α-cristobalite SiO$_2$(101) with 4.9 single Si-OH groups per nm², reaction O-Co(C5H5)* + H2O → O-Co(OH)* + CpH (co-reactant's ligand exchange; following O-H* + CoCp2 → O-Co(C5H5)* + CpH; the grafted Co is bonded to one O and one OH of the surface), 1.63 nm² cell by transition-state theory on rev-vdW-DF2//r²SCAN+rVV10 (remark: r2SCAN+rVV10 missed its lab check on barriers; a spin crossing wasn't calculated; its electronic state is in doubt; the products lie above the transition state; the reference surface isn't in its lowest form; the reference surface relaxed to a lower form) -> log10 of the rate constant of crossing the barrier in s⁻¹ (from the adsorbed state, 100 °C) -7.4, log10 of the rate constant of crossing the barrier in s⁻¹ (from the adsorbed state, 200 °C) -3.0, log10 of the rate constant of crossing the barrier in s⁻¹ (from the adsorbed state, 300 °C) -0.2, log10 of the rate constant of crossing the barrier in s⁻¹ (from the adsorbed state, 400 °C) 1.8
amorphous InGaZnO4, O atom (bonded to 4 Zn; 3.23 Å from the defect) at interstitial H (charge -1; as a hydroxyl; nearest metals In at 2.5 Å, In at 2.5 Å, In at 2.6 Å, Zn at 2.9 Å and Ga at 3.1 Å) by LAK on r²SCAN geometries (remark: such values missed their lab check; a learned potential made the glass; metals trap two of the electrons, and in HSE06 such forms are almost never as stable as charge +1; includes a lasting rearrangement of the glass) -> quadrupole coupling C_Q of ¹⁷O 2.21 MHz